Relaxed structures from a DFT study of these cases:
- a 2-atom Pt cluster on bare RuO2(110)
- a single Pt adatom on bare RuO2(110)
- a 3-atom Pt cluster on bare RuO2(110)
- a 4-atom Pt cluster on bare RuO2(110)
- a 5-atom Pt cluster on bare RuO2(110)
- a 6-atom Pt cluster on bare RuO2(110)

They can include metastable forms and reference structures, such as a clean host or a free molecule. Learned potentials proposed many of the starting structures, and made any amorphous part.

A slab (O72Pt4Ru36, net moment 3 μB), relaxed in PBEsol with the first 36 atoms held:
112
Lattice="11.253 0 0 -4.1649 10.4539 0 0 0 27.3" pbc="T T F"
O 0 0 2
O 8.684 1.742 2
O 6.114 3.484 2
O 3.544 5.227 2
O 0.975 6.969 2
O -1.595 8.711 2
O 2.367 0.725 3.229
Ru 4.342 0.871 3.229
Ru 9.968 0.871 3.229
O 6.316 1.017 3.229
O -0.202 2.467 3.229
Ru 1.772 2.613 3.229
Ru 7.399 2.613 3.229
O 3.747 2.759 3.229
O 8.481 4.21 3.229
Ru -0.797 4.356 3.229
Ru 4.829 4.356 3.229
O 1.177 4.502 3.229
O 5.912 5.952 3.229
Ru 2.259 6.098 3.229
Ru 7.886 6.098 3.229
O -1.393 6.244 3.229
O 3.342 7.694 3.229
Ru -0.31 7.84 3.229
Ru 5.316 7.84 3.229
O 7.291 7.986 3.229
O 0.772 9.437 3.229
Ru -2.88 9.582 3.229
Ru 2.747 9.582 3.229
O 4.721 9.728 3.229
O 0 0 4.457
O 8.684 1.742 4.457
O 6.114 3.484 4.457
O 3.544 5.227 4.457
O 0.975 6.969 4.457
O -1.595 8.711 4.457
O 4.343 0.865 5.109
O 1.773 2.604 5.109
O -0.8 4.355 5.118
O 7.876 6.086 5.116
O 5.308 7.837 5.109
O 2.742 9.58 5.109
Ru 3.06 1.734 6.314
Ru 0.483 3.486 6.321
Ru 9.168 5.223 6.333
Ru 6.596 6.962 6.319
Ru 4.027 8.712 6.315
Ru 1.46 10.45 6.321
O 1.965 0.131 6.377
O 6.713 1.6 6.366
Ru 8.685 1.737 6.39
O -0.602 1.877 6.38
O 4.141 3.344 6.368
Ru 6.112 3.478 6.399
O 8.084 3.619 6.381
O 1.569 5.087 6.357
Ru 3.535 5.224 6.398
O 5.508 5.356 6.384
O -0.998 6.825 6.367
Ru 0.971 6.965 6.391
O 2.94 7.104 6.377
O 7.688 8.568 6.365
Ru -1.598 8.704 6.398
O 0.37 8.845 6.378
O 5.12 10.31 6.358
Ru 7.086 10.448 6.4
O 4.347 0.863 7.547
O 1.776 2.607 7.515
O 7.869 6.116 7.54
O 5.314 7.847 7.531
O 2.745 9.586 7.542
O -0.776 4.355 7.566
O 8.684 1.686 8.303
O 6.074 3.454 8.321
O 3.506 5.204 8.323
O 0.96 6.951 8.305
O -1.621 8.71 8.318
O 7.083 10.404 8.326
O 8.479 4.177 9.322
Ru 4.346 0.834 9.421
Ru 1.776 2.584 9.375
Ru 5.282 7.834 9.402
Ru 2.727 9.567 9.404
O 2.385 0.726 9.549
O -0.17 2.46 9.515
Ru 7.415 2.581 9.533
Ru -0.822 4.327 9.503
O 1.179 4.432 9.529
O 5.872 5.979 9.494
Ru 7.856 6.051 9.457
O -1.469 6.219 9.454
Ru 9.966 0.864 9.602
O 6.307 0.994 9.601
O 3.737 2.701 9.577
Ru 4.8 4.356 9.58
Ru 2.223 6.071 9.605
O 3.321 7.703 9.566
Ru -0.324 7.797 9.577
O 7.238 7.918 9.611
O 0.781 9.411 9.573
Ru -2.899 9.547 9.613
O 4.681 9.706 9.599
O 3.529 5.226 10.654
O -1.598 8.687 10.65
O -4.16 10.449 10.672
O 8.826 1.912 10.843
O 6.23 3.663 10.753
O 0.819 6.754 10.877
Pt 7.411 4.873 11.801
Pt -0.339 5.472 11.799
Pt 9.459 3.42 11.96
Pt -2.105 5.413 13.522

A slab (O72Pt4Ru36, net moment 6.5 μB), relaxed in r2SCAN+rVV10 with the first 36 atoms held:
112
Lattice="11.253 0 0 -4.1649 10.4539 0 0 0 27.3" pbc="T T F"
O 0 0 2
O 8.684 1.742 2
O 6.114 3.484 2
O 3.544 5.227 2
O 0.975 6.969 2
O -1.595 8.711 2
O 2.367 0.725 3.229
Ru 4.342 0.871 3.229
Ru 9.968 0.871 3.229
O 6.316 1.017 3.229
O -0.202 2.467 3.229
Ru 1.772 2.613 3.229
Ru 7.399 2.613 3.229
O 3.747 2.759 3.229
O 8.481 4.21 3.229
Ru -0.797 4.356 3.229
Ru 4.829 4.356 3.229
O 1.177 4.502 3.229
O 5.912 5.952 3.229
Ru 2.259 6.098 3.229
Ru 7.886 6.098 3.229
O -1.393 6.244 3.229
O 3.342 7.694 3.229
Ru -0.31 7.84 3.229
Ru 5.316 7.84 3.229
O 7.291 7.986 3.229
O 0.772 9.437 3.229
Ru -2.88 9.582 3.229
Ru 2.747 9.582 3.229
O 4.721 9.728 3.229
O 0 0 4.457
O 8.684 1.742 4.457
O 6.114 3.484 4.457
O 3.544 5.227 4.457
O 0.975 6.969 4.457
O -1.595 8.711 4.457
O 4.349 0.866 5.099
O 1.773 2.613 5.103
O -0.798 4.356 5.103
O 7.879 6.103 5.099
O 5.314 7.842 5.102
O 2.749 9.581 5.102
Ru 3.056 1.743 6.327
Ru 0.487 3.484 6.337
Ru -2.082 5.226 6.327
Ru 6.597 6.972 6.327
Ru 4.031 8.711 6.332
Ru 1.466 10.451 6.327
Ru 0 -0.001 6.415
O 1.975 0.145 6.38
O 6.705 1.597 6.379
Ru 8.683 1.741 6.416
O -0.595 1.888 6.379
O 4.141 3.338 6.38
Ru 6.114 3.484 6.42
O 8.087 3.63 6.38
O 1.569 5.08 6.379
Ru 3.545 5.227 6.415
O 5.523 5.372 6.379
O -1 6.824 6.38
Ru 0.975 6.97 6.416
O 2.95 7.117 6.38
O 7.686 8.562 6.379
Ru -1.595 8.711 6.42
O 0.377 8.861 6.379
O 5.113 10.306 6.38
O 4.348 0.867 7.562
O 1.801 2.594 7.563
O -0.827 4.375 7.563
O 7.88 6.102 7.562
O 5.312 7.843 7.582
O 2.751 9.579 7.582
O 8.646 1.725 8.332
O 3.582 5.244 8.332
O 0.977 7.01 8.332
O 7.086 10.412 8.332
O 6.114 3.484 8.36
O -1.595 8.711 8.36
O -0.206 2.462 9.301
O 1.18 4.506 9.3
Ru 4.354 0.862 9.415
Ru 7.873 6.106 9.416
Ru 5.306 7.847 9.437
Ru 2.757 9.575 9.437
Ru 1.759 2.622 9.472
Ru -0.784 4.346 9.472
O 2.399 0.73 9.594
Ru 9.975 0.881 9.569
O 6.322 0.992 9.641
Ru 7.403 2.618 9.65
O 3.754 2.728 9.594
O 8.474 4.24 9.594
Ru 4.825 4.351 9.65
O 5.906 5.977 9.641
Ru 2.252 6.087 9.569
O -1.424 6.239 9.594
Ru -0.313 7.835 9.65
O 7.265 7.982 9.641
O 0.797 9.441 9.641
Ru -2.877 9.588 9.65
O 3.34 7.691 9.673
O 4.723 9.731 9.674
O 6.114 3.484 10.75
O -1.595 8.711 10.75
O 0.107 0.139 10.875
O 8.773 1.893 10.875
O 3.454 5.076 10.875
O 0.868 6.83 10.875
Pt 0.814 1.777 11.897
Pt -1.219 3.155 11.898
Pt 2.194 3.812 11.897
Pt 0.16 5.19 11.896

A slab (O72Pt4Ru36, net moment 2.7 μB), relaxed in RPBE with the first 36 atoms held:
112
Lattice="11.253 0 0 -4.1649 10.4539 0 0 0 27.3" pbc="T T F"
O 0 0 2
O 8.684 1.742 2
O 6.114 3.484 2
O 3.544 5.227 2
O 0.975 6.969 2
O -1.595 8.711 2
O 2.367 0.725 3.229
Ru 4.342 0.871 3.229
Ru 9.968 0.871 3.229
O 6.316 1.017 3.229
O -0.202 2.467 3.229
Ru 1.772 2.613 3.229
Ru 7.399 2.613 3.229
O 3.747 2.759 3.229
O 8.481 4.21 3.229
Ru -0.797 4.356 3.229
Ru 4.829 4.356 3.229
O 1.177 4.502 3.229
O 5.912 5.952 3.229
Ru 2.259 6.098 3.229
Ru 7.886 6.098 3.229
O -1.393 6.244 3.229
O 3.342 7.694 3.229
Ru -0.31 7.84 3.229
Ru 5.316 7.84 3.229
O 7.291 7.986 3.229
O 0.772 9.437 3.229
Ru -2.88 9.582 3.229
Ru 2.747 9.582 3.229
O 4.721 9.728 3.229
O 0 0 4.457
O 8.684 1.742 4.457
O 6.114 3.484 4.457
O 3.544 5.227 4.457
O 0.975 6.969 4.457
O -1.595 8.711 4.457
O 4.347 0.868 5.147
O 7.881 6.101 5.147
O 5.313 7.842 5.147
O 2.75 9.58 5.147
O 1.773 2.613 5.156
O -0.798 4.356 5.156
O 1.971 0.139 6.441
O 6.712 1.603 6.44
Ru 3.055 1.744 6.399
O -0.597 1.885 6.442
O 4.144 3.344 6.441
Ru 0.488 3.484 6.415
O 8.084 3.625 6.441
O 1.572 5.084 6.443
Ru -2.08 5.225 6.399
O 5.516 5.366 6.44
O -0.996 6.83 6.441
Ru 6.596 6.972 6.391
O 2.946 7.111 6.438
O 7.689 8.57 6.44
Ru 4.031 8.711 6.398
O 0.374 8.852 6.44
O 5.117 10.312 6.438
Ru 1.467 10.45 6.391
Ru 0.001 0 6.466
Ru 8.684 1.742 6.467
Ru 6.114 3.484 6.478
Ru 3.544 5.227 6.466
Ru 0.974 6.969 6.466
Ru -1.595 8.711 6.478
O 4.349 0.867 7.647
O 7.879 6.102 7.647
O 1.796 2.597 7.678
O -0.821 4.371 7.677
O 5.309 7.845 7.671
O 2.754 9.578 7.67
O 8.658 1.736 8.426
O 3.571 5.233 8.426
O 0.971 6.996 8.426
O 7.093 10.427 8.425
O 6.114 3.485 8.455
O -1.595 8.712 8.455
Ru 4.359 0.859 9.541
O -0.202 2.467 9.502
O 1.177 4.502 9.501
Ru 7.869 6.11 9.541
Ru 1.764 2.62 9.627
Ru -0.788 4.35 9.627
Ru 5.295 7.855 9.569
Ru 2.768 9.569 9.569
O 2.41 0.736 9.711
Ru 9.977 0.883 9.719
O 6.319 0.982 9.743
O 3.753 2.716 9.71
O 8.475 4.253 9.711
O 5.909 5.987 9.743
Ru 2.251 6.086 9.719
O -1.435 6.234 9.71
O 7.258 7.976 9.743
O 0.806 9.447 9.743
Ru 7.414 2.611 9.771
Ru 4.814 4.359 9.771
O 3.335 7.685 9.783
Ru -0.302 7.827 9.771
Ru -2.888 9.596 9.771
O 4.728 9.738 9.783
O 6.114 3.484 10.847
O -1.595 8.711 10.847
O 0.106 0.137 11.048
O 8.772 1.891 11.047
O 3.456 5.078 11.047
O 0.869 6.832 11.047
Pt 0.827 1.746 12.149
Pt -1.253 3.156 12.149
Pt 2.227 3.811 12.146
Pt 0.147 5.221 12.146

A slab (O72Pt4Ru36, net moment 9.7 μB), relaxed in r2SCAN+rVV10 with the first 36 atoms held:
112
Lattice="11.253 0 0 -4.1649 10.4539 0 0 0 27.3" pbc="T T F"
O 0 0 2
O 8.684 1.742 2
O 6.114 3.484 2
O 3.544 5.227 2
O 0.975 6.969 2
O -1.595 8.711 2
O 2.367 0.725 3.229
Ru 4.342 0.871 3.229
Ru 9.968 0.871 3.229
O 6.316 1.017 3.229
O -0.202 2.467 3.229
Ru 1.772 2.613 3.229
Ru 7.399 2.613 3.229
O 3.747 2.759 3.229
O 8.481 4.21 3.229
Ru -0.797 4.356 3.229
Ru 4.829 4.356 3.229
O 1.177 4.502 3.229
O 5.912 5.952 3.229
Ru 2.259 6.098 3.229
Ru 7.886 6.098 3.229
O -1.393 6.244 3.229
O 3.342 7.694 3.229
Ru -0.31 7.84 3.229
Ru 5.316 7.84 3.229
O 7.291 7.986 3.229
O 0.772 9.437 3.229
Ru -2.88 9.582 3.229
Ru 2.747 9.582 3.229
O 4.721 9.728 3.229
O 0 0 4.457
O 8.684 1.742 4.457
O 6.114 3.484 4.457
O 3.544 5.227 4.457
O 0.975 6.969 4.457
O -1.595 8.711 4.457
O 4.338 0.857 5.102
O 1.773 2.598 5.098
O -0.803 4.337 5.098
O 7.877 6.093 5.1
O 5.299 7.836 5.103
O 2.739 9.571 5.105
Ru 3.057 1.731 6.327
Ru 0.48 3.476 6.322
Ru 9.169 5.219 6.325
Ru 6.596 6.964 6.325
Ru 4.024 8.708 6.336
Ru 1.457 10.445 6.333
O 1.968 0.137 6.397
O 6.7 1.587 6.369
Ru 8.674 1.733 6.414
O -0.603 1.88 6.392
O 4.131 3.331 6.363
Ru 6.105 3.475 6.418
O 8.081 3.623 6.388
O 1.562 5.074 6.361
Ru 3.534 5.218 6.413
O 5.511 5.365 6.396
O -1.005 6.815 6.365
Ru 0.966 6.96 6.417
O 2.944 7.107 6.397
O 7.677 8.558 6.364
Ru -1.602 8.699 6.421
O 0.374 8.849 6.394
O 5.109 10.299 6.371
Ru 7.081 10.443 6.415
O 7.875 6.107 7.543
O 4.346 0.869 7.58
O 1.782 2.617 7.559
O -0.765 4.361 7.554
O 5.322 7.858 7.579
O 2.739 9.584 7.59
O 8.639 1.664 8.334
O 6.047 3.428 8.343
O 3.487 5.183 8.341
O 0.949 6.938 8.348
O -1.622 8.672 8.344
O 7.06 10.403 8.351
O 8.444 4.162 9.286
Ru 4.337 0.84 9.434
Ru 1.76 2.583 9.411
Ru 7.847 6.009 9.428
Ru 5.267 7.816 9.436
Ru 2.704 9.557 9.445
O -0.186 2.42 9.515
Ru -0.833 4.3 9.473
O 5.866 5.951 9.495
O -1.411 6.153 9.509
O 2.379 0.713 9.567
Ru 7.381 2.591 9.57
Ru 4.782 4.355 9.632
O 3.314 7.687 9.595
Ru -0.347 7.775 9.637
Ru -2.885 9.592 9.628
Ru 9.953 0.849 9.65
O 6.298 0.987 9.725
O 3.725 2.712 9.674
O 1.127 4.439 9.681
Ru 2.215 6.061 9.678
O 7.251 7.944 9.731
O 0.736 9.412 9.658
O 4.661 9.7 9.699
O 0.01 0.02 10.745
O 3.529 5.242 10.778
O 0.939 6.919 10.782
O 8.84 1.931 10.868
O 6.16 3.662 10.863
O -1.706 8.586 10.896
Pt 8.279 7.175 11.626
Pt 9.506 3.598 11.811
Pt 7.305 4.835 12.01
Pt -1.873 5.675 13.218

A slab (O72Pt4Ru36, net moment 4.8 μB), relaxed in RPBE with the first 36 atoms held:
112
Lattice="11.253 0 0 -4.1649 10.4539 0 0 0 27.3" pbc="T T F"
O 0 0 2
O 8.684 1.742 2
O 6.114 3.484 2
O 3.544 5.227 2
O 0.975 6.969 2
O -1.595 8.711 2
O 2.367 0.725 3.229
Ru 4.342 0.871 3.229
Ru 9.968 0.871 3.229
O 6.316 1.017 3.229
O -0.202 2.467 3.229
Ru 1.772 2.613 3.229
Ru 7.399 2.613 3.229
O 3.747 2.759 3.229
O 8.481 4.21 3.229
Ru -0.797 4.356 3.229
Ru 4.829 4.356 3.229
O 1.177 4.502 3.229
O 5.912 5.952 3.229
Ru 2.259 6.098 3.229
Ru 7.886 6.098 3.229
O -1.393 6.244 3.229
O 3.342 7.694 3.229
Ru -0.31 7.84 3.229
Ru 5.316 7.84 3.229
O 7.291 7.986 3.229
O 0.772 9.437 3.229
Ru -2.88 9.582 3.229
Ru 2.747 9.582 3.229
O 4.721 9.728 3.229
O 0 0 4.457
O 8.684 1.742 4.457
O 6.114 3.484 4.457
O 3.544 5.227 4.457
O 0.975 6.969 4.457
O -1.595 8.711 4.457
O 4.343 0.867 5.146
O 1.77 2.605 5.148
O 5.308 7.842 5.147
O 2.743 9.582 5.148
O -0.801 4.342 5.153
O 7.888 6.097 5.152
O 1.972 0.139 6.443
O 6.708 1.599 6.433
Ru 3.058 1.739 6.388
O 4.136 3.342 6.42
Ru 0.482 3.479 6.401
Ru 6.106 3.488 6.448
O 8.082 3.627 6.447
O 1.572 5.085 6.445
Ru 9.171 5.223 6.407
O 5.512 5.371 6.437
O -0.997 6.821 6.434
Ru 6.606 6.969 6.391
O 7.686 8.567 6.424
Ru 4.022 8.713 6.394
O 0.377 8.85 6.442
Ru 1.462 10.452 6.397
Ru 8.674 1.741 6.484
O -0.606 1.876 6.462
Ru 3.542 5.221 6.48
Ru 0.971 6.966 6.476
O 2.941 7.103 6.454
Ru -1.595 8.707 6.455
O 5.116 10.313 6.452
Ru -4.162 10.447 6.476
O 5.308 7.84 7.637
O 4.349 0.874 7.667
O 1.786 2.614 7.656
O -0.777 4.35 7.663
O 7.874 6.11 7.666
O 2.736 9.589 7.676
O 6.068 3.47 8.397
O 0.981 6.961 8.445
O -1.596 8.695 8.409
O 7.098 10.424 8.445
O 8.655 1.717 8.46
O 3.523 5.196 8.453
O 8.447 4.216 9.544
Ru 5.294 7.836 9.528
Ru 4.343 0.851 9.555
Ru 1.793 2.582 9.558
Ru -0.823 4.312 9.62
Ru 7.884 6.077 9.637
O -1.384 6.173 9.633
Ru 2.712 9.58 9.582
Ru 9.986 0.847 9.742
O -0.156 2.438 9.659
Ru 7.331 2.657 9.731
O 5.918 5.976 9.696
O 3.337 7.712 9.712
O 7.241 7.974 9.679
O 4.678 9.706 9.748
O 2.398 0.707 9.756
O 6.302 1.009 9.806
O 3.758 2.713 9.796
Ru 4.878 4.335 9.805
O 1.145 4.435 9.771
Ru 2.241 6.072 9.766
Ru -0.369 7.826 9.771
O 0.745 9.44 9.778
Ru -2.854 9.526 9.785
O -4.145 10.426 10.845
O 3.566 5.222 10.852
O 0.943 6.959 10.851
O 8.789 1.908 10.964
O 6.162 3.634 11.189
O -1.716 8.512 11.18
Pt -2.71 6.957 12.009
Pt 9.509 3.463 12.065
Pt 7.325 4.721 12.429
Pt -1.797 5.386 13.739

A slab (O72Pt5Ru36, net moment 2.2 μB), relaxed in PBEsol with the first 36 atoms held:
113
Lattice="11.253 0 0 -4.1649 10.4539 0 0 0 27.3" pbc="T T F"
O 0 0 2
O 8.684 1.742 2
O 6.114 3.484 2
O 3.544 5.227 2
O 0.975 6.969 2
O -1.595 8.711 2
O 2.367 0.725 3.229
Ru 4.342 0.871 3.229
Ru 9.968 0.871 3.229
O 6.316 1.017 3.229
O -0.202 2.467 3.229
Ru 1.772 2.613 3.229
Ru 7.399 2.613 3.229
O 3.747 2.759 3.229
O 8.481 4.21 3.229
Ru -0.797 4.356 3.229
Ru 4.829 4.356 3.229
O 1.177 4.502 3.229
O 5.912 5.952 3.229
Ru 2.259 6.098 3.229
Ru 7.886 6.098 3.229
O -1.393 6.244 3.229
O 3.342 7.694 3.229
Ru -0.31 7.84 3.229
Ru 5.316 7.84 3.229
O 7.291 7.986 3.229
O 0.772 9.437 3.229
Ru -2.88 9.582 3.229
Ru 2.747 9.582 3.229
O 4.721 9.728 3.229
O 0 0 4.457
O 8.684 1.742 4.457
O 6.114 3.484 4.457
O 3.544 5.227 4.457
O 0.975 6.969 4.457
O -1.595 8.711 4.457
O 4.35 0.864 5.114
O 1.765 2.616 5.112
O -0.813 4.367 5.116
O 7.886 6.1 5.118
O 5.322 7.835 5.114
O 2.754 9.573 5.112
Ru 3.063 1.739 6.316
Ru 0.467 3.499 6.323
Ru -2.079 5.226 6.342
Ru 6.604 6.967 6.331
Ru 4.039 8.706 6.323
Ru 1.464 10.452 6.324
Ru 11.252 -0.001 6.381
O 1.97 0.138 6.363
O 6.711 1.606 6.374
Ru 8.678 1.744 6.394
O -0.606 1.882 6.374
O 4.147 3.345 6.363
Ru 6.116 3.485 6.392
O 8.085 3.623 6.367
O 1.574 5.094 6.375
Ru 3.546 5.228 6.382
O 5.516 5.365 6.37
O -0.993 6.831 6.373
Ru 0.972 6.974 6.393
O 2.941 7.108 6.367
O 7.689 8.572 6.375
Ru -1.596 8.711 6.396
O 0.37 8.852 6.373
O 5.117 10.319 6.367
O 1.759 2.621 7.497
O 2.75 9.579 7.533
O 4.365 0.844 7.563
O -0.822 4.376 7.577
O 7.892 6.094 7.566
O 5.324 7.834 7.556
O 8.653 1.747 8.326
O 6.16 3.497 8.319
O 3.569 5.285 8.295
O 0.962 6.996 8.324
O -1.591 8.665 8.328
O 7.043 10.41 8.294
O 2.346 0.734 9.281
O 3.736 2.777 9.273
O -0.193 2.458 9.385
Ru 1.78 2.611 9.374
O 1.193 4.499 9.381
Ru 7.904 6.087 9.44
Ru 5.343 7.822 9.426
Ru 2.755 9.576 9.397
Ru 4.313 0.888 9.495
Ru 4.824 4.356 9.542
Ru -2.891 9.596 9.544
Ru 9.962 0.862 9.557
O 6.306 0.974 9.566
Ru 7.39 2.615 9.617
Ru -0.751 4.325 9.587
O 5.936 5.945 9.604
Ru 2.268 6.106 9.555
O 3.375 7.715 9.576
Ru -0.307 7.844 9.614
O 7.305 7.968 9.604
O 0.807 9.462 9.576
O 4.713 9.691 9.564
O 8.518 4.231 9.668
O -1.396 6.201 9.653
O 8.702 1.745 10.644
O 0.977 6.939 10.648
O 0.067 0.146 10.792
O 5.972 3.325 10.819
O 3.436 5.095 10.773
O -1.503 8.871 10.802
Pt 3.194 0.1 11.838
Pt 1.143 1.563 11.815
Pt 4.664 2.108 11.815
Pt 2.563 3.556 11.807
Pt 0.003 3.859 11.973

A slab (O72Pt5Ru36, net moment 2.3 μB), relaxed in PBEsol with the first 36 atoms held:
113
Lattice="11.253 0 0 -4.1649 10.4539 0 0 0 27.3" pbc="T T F"
O 0 0 2
O 8.684 1.742 2
O 6.114 3.484 2
O 3.544 5.227 2
O 0.975 6.969 2
O -1.595 8.711 2
O 2.367 0.725 3.229
Ru 4.342 0.871 3.229
Ru 9.968 0.871 3.229
O 6.316 1.017 3.229
O -0.202 2.467 3.229
Ru 1.772 2.613 3.229
Ru 7.399 2.613 3.229
O 3.747 2.759 3.229
O 8.481 4.21 3.229
Ru -0.797 4.356 3.229
Ru 4.829 4.356 3.229
O 1.177 4.502 3.229
O 5.912 5.952 3.229
Ru 2.259 6.098 3.229
Ru 7.886 6.098 3.229
O -1.393 6.244 3.229
O 3.342 7.694 3.229
Ru -0.31 7.84 3.229
Ru 5.316 7.84 3.229
O 7.291 7.986 3.229
O 0.772 9.437 3.229
Ru -2.88 9.582 3.229
Ru 2.747 9.582 3.229
O 4.721 9.728 3.229
O 0 0 4.457
O 8.684 1.742 4.457
O 6.114 3.484 4.457
O 3.544 5.227 4.457
O 0.975 6.969 4.457
O -1.595 8.711 4.457
O 4.349 0.866 5.11
O 1.773 2.613 5.118
O -0.798 4.356 5.118
O 7.879 6.103 5.11
O 5.312 7.843 5.11
O 2.751 9.579 5.11
Ru 3.058 1.742 6.321
Ru 0.488 3.485 6.336
Ru -2.083 5.227 6.321
Ru 6.594 6.974 6.317
Ru 4.032 8.711 6.325
Ru 1.469 10.449 6.317
Ru 0 0.001 6.391
O 1.967 0.138 6.372
O 6.715 1.605 6.371
Ru 8.684 1.743 6.391
O -0.599 1.882 6.377
O 4.144 3.348 6.373
Ru 6.114 3.484 6.395
O 8.084 3.621 6.372
O 1.574 5.087 6.377
Ru 3.544 5.227 6.391
O 5.513 5.363 6.371
O -0.992 6.83 6.373
Ru 0.975 6.968 6.391
O 2.944 7.107 6.373
O 7.69 8.574 6.371
Ru -1.595 8.711 6.395
O 0.373 8.849 6.371
O 5.12 10.316 6.373
O 4.352 0.864 7.524
O 7.876 6.104 7.524
O 1.792 2.6 7.555
O -0.817 4.369 7.555
O 5.309 7.845 7.553
O 2.754 9.578 7.553
O 8.66 1.738 8.314
O 6.114 3.485 8.326
O 3.569 5.231 8.314
O 0.97 6.993 8.314
O -1.595 8.711 8.326
O 7.094 10.43 8.314
O -0.193 2.481 9.345
O 1.168 4.488 9.344
Ru 4.37 0.852 9.387
Ru 7.858 6.117 9.387
Ru 5.295 7.855 9.423
Ru 2.768 9.568 9.422
O 2.425 0.734 9.528
Ru 9.983 0.893 9.537
Ru 1.773 2.613 9.475
O 3.76 2.703 9.528
O 8.469 4.266 9.528
Ru -0.798 4.356 9.475
Ru 2.244 6.076 9.537
O -1.45 6.235 9.528
O 6.328 0.981 9.579
Ru 7.403 2.631 9.594
Ru 4.826 4.338 9.593
O 5.9 5.988 9.579
O 3.335 7.683 9.613
Ru -0.325 7.83 9.594
O 7.254 7.984 9.579
O 0.81 9.439 9.579
Ru -2.865 9.593 9.594
O 4.729 9.739 9.612
O 6.114 3.485 10.662
O -1.595 8.711 10.662
O 0.156 0.203 10.812
O 8.815 1.962 10.812
O 3.413 5.006 10.812
O 0.819 6.765 10.812
Pt 0.831 1.707 11.894
Pt 9.962 3.145 11.894
Pt 2.265 3.821 11.891
Pt 0.143 5.26 11.892
Pt 0.488 3.484 13.721

A slab (O72Pt5Ru36, net moment 3.3 μB), relaxed in PBEsol with the first 36 atoms held:
113
Lattice="11.253 0 0 -4.1649 10.4539 0 0 0 27.3" pbc="T T F"
O 0 0 2
O 8.684 1.742 2
O 6.114 3.484 2
O 3.544 5.227 2
O 0.975 6.969 2
O -1.595 8.711 2
O 2.367 0.725 3.229
Ru 4.342 0.871 3.229
Ru 9.968 0.871 3.229
O 6.316 1.017 3.229
O -0.202 2.467 3.229
Ru 1.772 2.613 3.229
Ru 7.399 2.613 3.229
O 3.747 2.759 3.229
O 8.481 4.21 3.229
Ru -0.797 4.356 3.229
Ru 4.829 4.356 3.229
O 1.177 4.502 3.229
O 5.912 5.952 3.229
Ru 2.259 6.098 3.229
Ru 7.886 6.098 3.229
O -1.393 6.244 3.229
O 3.342 7.694 3.229
Ru -0.31 7.84 3.229
Ru 5.316 7.84 3.229
O 7.291 7.986 3.229
O 0.772 9.437 3.229
Ru -2.88 9.582 3.229
Ru 2.747 9.582 3.229
O 4.721 9.728 3.229
O 0 0 4.457
O 8.684 1.742 4.457
O 6.114 3.484 4.457
O 3.544 5.227 4.457
O 0.975 6.969 4.457
O -1.595 8.711 4.457
O 4.327 0.884 5.115
O 1.772 2.615 5.118
O -0.79 4.352 5.113
O 7.894 6.093 5.111
O 5.327 7.834 5.114
O 2.741 9.588 5.111
Ru 5.607 0.015 6.321
Ru 3.061 1.741 6.34
Ru 0.491 3.483 6.331
Ru -2.075 5.222 6.322
Ru 6.603 6.968 6.326
Ru 4.038 8.708 6.315
Ru 0.002 0.001 6.395
O 1.971 0.138 6.371
O 6.713 1.61 6.37
Ru 8.685 1.744 6.384
O -0.597 1.88 6.366
O 4.146 3.348 6.374
Ru 6.111 3.49 6.396
O 8.08 3.624 6.367
O 1.576 5.088 6.368
Ru 3.543 5.227 6.398
O 5.51 5.367 6.369
O -0.997 6.835 6.368
Ru 0.974 6.97 6.382
O 2.945 7.109 6.366
O 7.687 8.575 6.369
Ru -1.6 8.714 6.397
O 0.369 8.851 6.368
O 5.121 10.315 6.366
O 7.891 6.095 7.532
O 2.736 9.592 7.496
O 4.316 0.889 7.573
O 1.78 2.61 7.565
O -0.79 4.351 7.554
O 5.344 7.821 7.567
O 0.048 0.013 8.32
O 8.703 1.798 8.293
O 6.102 3.515 8.324
O 3.551 5.182 8.325
O 0.931 6.935 8.291
O -1.625 8.716 8.325
O 3.321 7.703 9.282
O 4.712 9.747 9.281
O 6.332 1.014 9.385
Ru 1.791 2.604 9.439
Ru -0.77 4.339 9.423
Ru 7.896 6.094 9.397
O 0.785 9.427 9.388
Ru 2.755 9.581 9.371
Ru 9.961 0.875 9.543
Ru 2.248 6.113 9.545
Ru 5.292 7.858 9.5
Ru 4.389 0.842 9.584
O -0.178 2.461 9.601
Ru 7.41 2.623 9.558
O 8.515 4.233 9.572
Ru 4.827 4.361 9.614
O 1.192 4.487 9.601
O 5.95 5.977 9.576
O -1.399 6.207 9.57
Ru -0.311 7.83 9.56
O 7.283 7.945 9.573
Ru -2.885 9.588 9.616
O 2.409 0.749 9.662
O 3.743 2.715 9.66
O 6.117 3.459 10.643
O -1.571 8.718 10.639
O 8.568 1.615 10.779
O 3.636 5.395 10.801
O 1.048 7.13 10.792
O 6.962 10.304 10.811
Pt 7.7 0.075 11.811
Pt 4.229 7.065 11.824
Pt 2.155 8.515 11.817
Pt 5.644 9.116 11.827
Pt 5.138 0.348 11.967
